Simulation summary

In<sub>2</sub>Al<sub>3</sub>As<sub>4</sub>P in No. 44 / HSEsol (remark: doubtful: it includes the strain energy of another functional's geometry) / E<sub>mix</sub> (ref. In<sub>2</sub>Al<sub>3</sub>P<sub>5</sub> and In<sub>2</sub>Al<sub>3</sub>As<sub>5</sub>, both Imm2): 0.844 meV per atom